Crystal; Symmetry; Case; Theory; Remark; Half-trace of the in-plane stress tensor (compression negative) [GPa]
delafossite CuAlO2; R-3m; +0.5% biaxial strain in the (0001) plane; PBEsol; doubtful; 1.984
sphalerite (ZnS); -; biaxially strained by +2.4% in the (001) plane, cell otherwise fixed; PBEsol; doubtful; 3.557
KYS2; No. 166; biaxially strained by +1.5% in the (0001) plane, cell otherwise fixed; PBEsol; -; 1.740
GaAlP2; P-4m2; +2.4% biaxial strain in the (110) plane; PBEsol; doubtful; 2.951
B2 MgAg; -; (001) biaxial strain, ε = +3%; r2SCAN; doubtful: the k-mesh, or the interpolation on it, may be too coarse; 2.709
tetragonal SiS2; -; biaxially strained by -4.5% in the (001) plane, cell otherwise fixed; PBEsol; -; -2.917
LaAlGe; No. 109; (001) biaxial strain, ε = +3.6%; r2SCAN; -; 3.739
ZnTe; No. 216; (001) biaxial strain, ε = +0.5%; PBEsol; doubtful; 0.216
B3 ZnO; -; biaxially strained by -3% in the (111) plane, cell otherwise fixed; PBEsol; -; -11.11
wurtzite GaN; -; biaxially strained by -3% in the (0001) plane, cell otherwise fixed; PBEsol; doubtful; -16.23
GaBPSb; No. 156; (0001) biaxial strain, ε = +1.5%; PBEsol; doubtful; 3.177
CaGaSiH; No. 156; (0001) biaxial strain, ε = -1.5%; PBEsol; doubtful; -3.106